Calculated properties

Ho₂NiAs₂ (P6₃/mmc) | RPBE (remark: −3.46 eV on another face) | O adsorption energy minus OOH adsorption energy (RPBE): -3.68 eV
Lu₂Ir₃Si₅ (Ibam) | RPBE (remark: −4.30 eV on another face) | O adsorption energy minus OOH adsorption energy (RPBE): -3.82 eV